B2 VRu by DFT-LDA => density of electronic states g(E) within roughly 0.2 eV on either side of the Fermi level 1.530 states/eV per atom
lutetium monosulfide (LuS) (P6_3/mmc, No. 194) by r²SCAN => density of electronic states g(E) within roughly 0.2 eV on either side of the Fermi level 0.533 states/eV per atom, average band velocity magnitude at EF 4.565 10⁵ m/s, energy difference ΔE vs. the rock salt (B1) structure 101.0 meV/atom
In2NSb (P-4m2, No. 115) by r²SCAN => density of electronic states g(E) within roughly 0.2 eV on either side of the Fermi level 0.395 states/eV per atom, average band velocity magnitude at EF 4.469 10⁵ m/s, C11 74.50 GPa, C12 77.55 GPa, C13 61.76 GPa, C33 89.31 GPa
ordered IrGe0.25Si0.75 (R3, No. 146) by DFT-LDA (remark: doubtful) => density of electronic states g(E) within roughly 0.2 eV on either side of the Fermi level 0.105 states/eV per atom
PNbO4 (Cmmm) by DFT-LDA (remark: doubtful) => density of electronic states g(E) within roughly 0.2 eV on either side of the Fermi level 0.078 states/eV per atom
Fe3CoPt2 (P3m1, No. 156) by GGA-PBEsol => density of electronic states g(E) within roughly 0.2 eV on either side of the Fermi level 1.150 states/eV per atom, spin polarization near EF -64.56 %, largest single-site spin moment (m_max) 2.776 μ_B
Zr2WTiSe8, sheet by GGA-PBE (remark: doubtful: the average over energy may be far from the value at the Fermi level itself, and can even change the other way) => density of electronic states g(E) within roughly 0.2 eV on either side of the Fermi level 0.519 states/eV per atom
Cu6ZnGe (P-6m2) by MS2 => density of electronic states g(E) within roughly 0.2 eV on either side of the Fermi level 0.298 states/eV per atom
TiVO4 (I-4m2, No. 119), -1% isotropic strain within the (110) plane by PBEsol+U => density of electronic states g(E) within roughly 0.2 eV on either side of the Fermi level 0.498 states/eV per atom, spin polarization near EF 100 %, largest single-site spin moment (m_max) 1.103 μ_B
TaPF (P3m1, No. 156), +2% [1-100] uniaxial strain by PBE+D3(BJ) => density of electronic states g(E) within roughly 0.2 eV on either side of the Fermi level 0.666 states/eV per atom, average band velocity magnitude at EF 3.654 10⁵ m/s, E_strain 2.799 meV/atom, σ_uniaxial (tensile > 0) 2.703 GPa
HfZrCN (P3m1), +2.4% uniaxial strain along [1-100] by PW91 => density of electronic states g(E) within roughly 0.2 eV on either side of the Fermi level 0.326 states/eV per atom, average band velocity magnitude at EF 4.963 10⁵ m/s
PtIr3GeSi3 (Pm) by WC => density of electronic states g(E) within roughly 0.2 eV on either side of the Fermi level 0.250 states/eV per atom
ReWSe2Te2 (P-6m2) by rev-vdW-DF2 => density of electronic states g(E) within roughly 0.2 eV on either side of the Fermi level 0.434 states/eV per atom
TiW (Pm-3m, No. 221) by revPBE => density of electronic states g(E) within roughly 0.2 eV on either side of the Fermi level 1.617 states/eV per atom, average band velocity magnitude at EF 4.595 10⁵ m/s
CoAuSn8 (C222, No. 21) by LDA (VWN) => density of electronic states g(E) within roughly 0.2 eV on either side of the Fermi level 0.388 states/eV per atom
β1-NiZn (P4/mmm, No. 123) by GGA-PBEsol => density of electronic states g(E) within roughly 0.2 eV on either side of the Fermi level 0.297 states/eV per atom
cobalt distannide (CoSn2) (I4/mcm, No. 140) by DFT-LDA => density of electronic states g(E) within roughly 0.2 eV on either side of the Fermi level 0.493 states/eV per atom
InAl5 (C2/m, No. 12) by GGA-PBE => density of electronic states g(E) within roughly 0.2 eV on either side of the Fermi level 0.415 states/eV per atom
MoPt2Ni2Si4 (P3m1, No. 156) by GGA-PBE => density of electronic states g(E) within roughly 0.2 eV on either side of the Fermi level 0.675 states/eV per atom
HfIr3 (Pm-3m) by DFT-LDA => density of electronic states g(E) within roughly 0.2 eV on either side of the Fermi level 0.703 states/eV per atom, average band velocity magnitude at EF 4.992 10⁵ m/s
HfZrCrN3 (Imm2, No. 44), P = 8 GPa by GGA-PBE (remark: doubtful) => density of electronic states g(E) within roughly 0.2 eV on either side of the Fermi level 0.413 states/eV per atom
Fe2CoPtNi4 (Pmmm, No. 47) by optB88-vdW => density of electronic states g(E) within roughly 0.2 eV on either side of the Fermi level 0.683 states/eV per atom, spin polarization near EF -46.78 %, largest single-site spin moment (m_max) 2.798 μ_B
scandium monosulfide (ScS) (Fm-3m, No. 225), using the LaS cell parameters by GGA-PBE => density of electronic states g(E) within roughly 0.2 eV on either side of the Fermi level 0.988 states/eV per atom, average band velocity magnitude at EF 4.295 10⁵ m/s, orientationally averaged unscreened plasma frequency 4.522 eV, direction-averaged ρλ 11.17 10⁻¹⁶ Ω m²
ReTiS2Se2 (P3m1) by r²SCAN+rVV10 => density of electronic states g(E) within roughly 0.2 eV on either side of the Fermi level 0.558 states/eV per atom, spin polarization near EF 60.75 %, largest single-site spin moment (m_max) 0.710 μ_B
WMoGeSi3 (Cm, No. 8), +4.5% [100] uniaxial strain by PW91 => density of electronic states g(E) within roughly 0.2 eV on either side of the Fermi level 0.179 states/eV per atom
MnCrF4 (Cmmm, No. 65) by RPBE => density of electronic states g(E) within roughly 0.2 eV on either side of the Fermi level 0.322 states/eV per atom, spin polarization near EF -100 %, largest single-site spin moment (m_max) 4.091 μ_B
ordered Hf0.5Ti0.5N (P4/mmm, No. 123), +2% isotropic strain within the (001) plane by GGA-PBEsol => density of electronic states g(E) within roughly 0.2 eV on either side of the Fermi level 0.413 states/eV per atom, average band velocity magnitude at EF 7.328 10⁵ m/s, average in-plane stress (σxx + σyy)/2 (tensile > 0) 11.82 GPa
TaVSe5 (I4mm, No. 107) by PBE+SOC => density of electronic states g(E) within roughly 0.2 eV on either side of the Fermi level 0.672 states/eV per atom
LaNi4Au (P-6m2, No. 187), using the LaNi4Cu cell parameters by GGA-PBEsol => density of electronic states g(E) within roughly 0.2 eV on either side of the Fermi level 0.917 states/eV per atom, spin polarization near EF -35.71 %, largest single-site spin moment (m_max) 0.259 μ_B
NbWTe4 (P-6m2, No. 187), -3% isotropic strain within the (0001) plane by GGA-PBE => density of electronic states g(E) within roughly 0.2 eV on either side of the Fermi level 0.724 states/eV per atom
Ga4NAsSb2 (R3m) by r²SCAN => density of electronic states g(E) within roughly 0.2 eV on either side of the Fermi level 0.166 states/eV per atom
SrNi2GaSi (I4mm, No. 107), using the BaNi2GaSi cell parameters by GGA-PBE => density of electronic states g(E) within roughly 0.2 eV on either side of the Fermi level 0.586 states/eV per atom